Compound & Space group & System & Theory & Remark & Result \\
\hline
sapphire (Al₂O₃) & - & vacant aluminum site next to carbon incorporated on the aluminum sublattice, charge 0, spin 1, about C1 symmetry, nucleus: O with 3 Al at 1.87 to 1.94 Å, 5.09 Å from the atom with the most spin & r2SCAN on HSE06 geometries & the ground state is unsure & quadrupole coupling eQVzz/h of ¹⁷O -10.8 MHz; net spin on the atom (in its Voronoi cell) 0.676 electrons \\
low quartz (SiO₂) & - & hydrogen interstitial next to arsenic incorporated on the silicon sublattice, charge -1, spin 1/2, about C1 symmetry, nucleus: O with 1 Si at 1.58 Å and 1 As at 1.92 Å, 1.92 Å from the atom with the most spin & PBEsol on HSE06 geometries & this charge is never the stable one; the sign means little, as η is near 1 & quadrupole coupling eQVzz/h of ¹⁷O -3.27 MHz \\
monoclinic HfO₂ & P2₁/c & phosphorus incorporated on the oxygen sublattice, charge 0, spin 1/2, on the O site with 3 Hf at a mean 2.08 Å, about C1 symmetry, nucleus: O with 3 Hf at 2.06 to 2.15 Å, 3.12 Å from the atom with the most spin & r2SCAN on HSE06 geometries & this charge is never the stable one & quadrupole coupling eQVzz/h of ¹⁷O -0.67 MHz; net spin on the atom (in its Voronoi cell) 0.028 electrons \\
Ga1 In1 O4 Zn1 & P2/m & vanadium incorporated on the gallium sublattice, Ga and Zn ordered in rows, charge +1, spin 1/2, about Cs symmetry, nucleus: O with 1 Ga at 1.87 Å, 2 Zn at 2.02 Å and 1 V at 2.12 Å, 2.12 Å from the atom with the most spin & r2SCAN on HSE06 geometries & - & quadrupole coupling eQVzz/h of ¹⁷O -2.49 MHz; net spin on the atom (in its Voronoi cell) 0.008 electrons \\
monoclinic ZrO₂ & - & nitrogen interstitial, charge -2, spin 1/2, about C1 symmetry, nucleus: O with 3 Zr at 2.04 to 2.15 Å, 2.51 Å from the atom with the most spin & HSE06 & this charge is never the stable one; the sign means little, as η is near 1 & quadrupole coupling eQVzz/h of ¹⁷O -1.06 MHz; field-gradient asymmetry η 0.99 \\